{"formula": "VMoPt4Si6", "sg": "Pm", "case": "neutral N interstitial (N_i), 24-atom cell", "xc": "HSE06", "electronic DOS in a window of about ±0.4 eV centered on the Fermi energy [states/eV per atom]": 0.121, "spin polarisation of the electronic states near the Fermi level [%]": -6.21, "net spin magnetic moment per cell [Bohr magnetons]": 0.750, "maximum site-projected spin moment [Bohr magnetons]": 0.675}
{"formula": "Sn4GeC3", "sg": "Cm", "xc": "r²SCAN", "electronic DOS in a window of about ±0.4 eV centered on the Fermi energy [states/eV per atom]": 0.183}
{"formula": "Mo2C", "sg": "P-31m", "case": "Ti substituting for Mo, 1 in 18", "xc": "HSE06", "electronic DOS in a window of about ±0.4 eV centered on the Fermi energy [states/eV per atom]": 0.460}
{"formula": "Ca3Mg2Ag", "sg": "P4/mmm", "case": "In substitutional on Mg (InMg), 1 in 8", "xc": "mTASK", "electronic DOS in a window of about ±0.4 eV centered on the Fermi energy [states/eV per atom]": 0.577}
{"formula": "Ti3InN", "sg": "Cmmm", "case": "B substitutional on N (BN), 1 in 6", "xc": "PBEsol", "electronic DOS in a window of about ±0.4 eV centered on the Fermi energy [states/eV per atom]": 0.671}
{"formula": "Ti3InS6", "sg": "P-3m1", "case": "As substitutional on S (AsS) (site 1 of 3), 1 in 18", "xc": "rVV10", "electronic DOS in a window of about ±0.4 eV centered on the Fermi energy [states/eV per atom]": 0.390}
{"formula": "Ag4CuIn", "sg": "P3m1", "xc": "HSE06", "electronic DOS in a window of about ±0.4 eV centered on the Fermi energy [states/eV per atom]": 0.233}
{"formula": "Na3HgF6", "sg": "R3", "case": "Au substitutional on Hg (AuHg), 1 in 4", "xc": "r²SCAN", "remark": "doubtful: the average over energy may be far from the value at the Fermi level itself, and can even change the other way", "electronic DOS in a window of about ±0.4 eV centered on the Fermi energy [states/eV per atom]": 0.490}
{"formula": "Co2NiCuAl4", "sg": "P4mm", "case": "Fe substitutional on Ni (FeNi), 1 in 4", "xc": "r²SCAN", "remark": "doubtful", "electronic DOS in a window of about ±0.4 eV centered on the Fermi energy [states/eV per atom]": 0.299, "spin polarisation of the electronic states near the Fermi level [%]": 11.92, "net spin magnetic moment per cell [Bohr magnetons]": 3.237, "maximum site-projected spin moment [Bohr magnetons]": 1.468}
{"formula": "NbCu2Zn3", "sg": "P4/mmm", "xc": "r²SCAN", "electronic DOS in a window of about ±0.4 eV centered on the Fermi energy [states/eV per atom]": 0.347}
{"formula": "Hf3Ti2Ge3", "sg": "P6_3/mcm", "case": "Sn substitutional on Ge (SnGe), 1 in 12", "xc": "r²SCAN", "electronic DOS in a window of about ±0.4 eV centered on the Fermi energy [states/eV per atom]": 0.526}
{"formula": "TaRhCu4", "sg": "F-43m", "case": "Pt substitutional on Rh (PtRh), 1 in 4", "xc": "HSE06", "electronic DOS in a window of about ±0.4 eV centered on the Fermi energy [states/eV per atom]": 0.287}
{"formula": "SrLaCo2O5", "sg": "P4/mmm", "xc": "r²SCAN", "electronic DOS in a window of about ±0.4 eV centered on the Fermi energy [states/eV per atom]": 0.501, "spin polarisation of the electronic states near the Fermi level [%]": -69.15, "maximum site-projected spin moment [Bohr magnetons]": 2.393}
{"formula": "SrCu", "sg": "Pnma", "xc": "HSE06", "electronic DOS in a window of about ±0.4 eV centered on the Fermi energy [states/eV per atom]": 0.484}
{"formula": "RuCo2Cu", "sg": "P4/mmm", "case": "neutral Cu vacancy (VCu), 32-atom cell", "xc": "r²SCAN", "electronic DOS in a window of about ±0.4 eV centered on the Fermi energy [states/eV per atom]": 0.559, "spin polarisation of the electronic states near the Fermi level [%]": -23.48, "net spin magnetic moment per cell [Bohr magnetons]": 46.66, "maximum site-projected spin moment [Bohr magnetons]": 2.161}
{"formula": "LaYPS", "sg": "R3m", "case": "Se substituting for S, 1 in 7", "xc": "MS-PBEl", "electronic DOS in a window of about ±0.4 eV centered on the Fermi energy [states/eV per atom]": 0.347}
{"formula": "Fe5GaP", "sg": "P4/mmm", "case": "Ni substitutional on Fe (NiFe) (12-fold site), 1 in 20", "xc": "r²SCAN", "electronic DOS in a window of about ±0.4 eV centered on the Fermi energy [states/eV per atom]": 0.588, "spin polarisation of the electronic states near the Fermi level [%]": -19.04, "net spin magnetic moment per cell [Bohr magnetons]": 45.6, "maximum site-projected spin moment [Bohr magnetons]": 2.695}
{"formula": "BaCa", "sg": "R-3m", "xc": "HSE06", "electronic DOS in a window of about ±0.4 eV centered on the Fermi energy [states/eV per atom]": 1.171}
{"formula": "Sc3Ru2In3", "sg": "P31m", "xc": "r2SCAN+D3(BJ)+SOC", "electronic DOS in a window of about ±0.4 eV centered on the Fermi energy [states/eV per atom]": 0.677}
{"formula": "Ca5Mg", "sg": "P4/mmm", "xc": "LDA", "electronic DOS in a window of about ±0.4 eV centered on the Fermi energy [states/eV per atom]": 1.096}
{"formula": "CaCo6Sb4", "sg": "P-6m2", "case": "Ge substitutional on Sb (GeSb) (9-fold site), 1 in 12", "xc": "r²SCAN", "electronic DOS in a window of about ±0.4 eV centered on the Fermi energy [states/eV per atom]": 0.601, "spin polarisation of the electronic states near the Fermi level [%]": -18.16}
{"formula": "Pd7Ag5", "sg": "Pmm2", "case": "neutral Ag vacancy (next to 5 Ag and 7 Pd), 36-atom cell", "xc": "PBEsol", "electronic DOS in a window of about ±0.4 eV centered on the Fermi energy [states/eV per atom]": 0.901}
{"formula": "Ti3CrC4", "sg": "R-3m", "xc": "HSE06", "electronic DOS in a window of about ±0.4 eV centered on the Fermi energy [states/eV per atom]": 0.201, "spin polarisation of the electronic states near the Fermi level [%]": 50.89, "maximum site-projected spin moment [Bohr magnetons]": 2.180}
{"formula": "PtAu3", "sg": "Pmm2", "case": "Zn substituting for Pt, 1 in 8", "xc": "HSE06", "electronic DOS in a window of about ±0.4 eV centered on the Fermi energy [states/eV per atom]": 0.290}
{"formula": "SrPdSn3", "sg": "I4mm", "case": "Ca substitutional on Sr (CaSr), 1 in 5", "xc": "HISS", "electronic DOS in a window of about ±0.4 eV centered on the Fermi energy [states/eV per atom]": 0.258}
{"formula": "Sn3Ge8Si3", "sg": "P1", "case": "Pb substitutional on Si (PbSi) (next to 4 Ge), 1 in 6", "xc": "LDA", "electronic DOS in a window of about ±0.4 eV centered on the Fermi energy [states/eV per atom]": 0.069}
{"formula": "SrRuP", "sg": "P4/nmm", "case": "neutral P vacancy (VP), 24-atom cell", "xc": "optB88-vdW", "electronic DOS in a window of about ±0.4 eV centered on the Fermi energy [states/eV per atom]": 0.688}
{"formula": "ZrV5Ir2", "sg": "P-4m2", "xc": "PBEsol", "electronic DOS in a window of about ±0.4 eV centered on the Fermi energy [states/eV per atom]": 0.842}
{"formula": "PtPd3Bi8", "sg": "R-3", "case": "Ag substitutional on Bi (AgBi) (next to 1 Bi and 3 Pd), 1 in 16", "xc": "r²SCAN", "electronic DOS in a window of about ±0.4 eV centered on the Fermi energy [states/eV per atom]": 0.438}
{"formula": "Nb5WC2N4", "sg": "Imm2", "case": "Ti substitutional on Nb (TiNb) (site 1 of 3), 1 in 10", "xc": "r2SCAN+rVV10", "electronic DOS in a window of about ±0.4 eV centered on the Fermi energy [states/eV per atom]": 0.373}
{"formula": "Y3Pt2Au3", "sg": "P31m", "case": "Zr substitutional on Y (ZrY), 1 in 9", "xc": "HISS", "electronic DOS in a window of about ±0.4 eV centered on the Fermi energy [states/eV per atom]": 0.449}
{"formula": "Ta2MoSi2C5", "sg": "P3m1", "case": "neutral antisite C on the Mo sublattice (CMo), 40-atom cell", "xc": "r²SCAN", "electronic DOS in a window of about ±0.4 eV centered on the Fermi energy [states/eV per atom]": 0.347}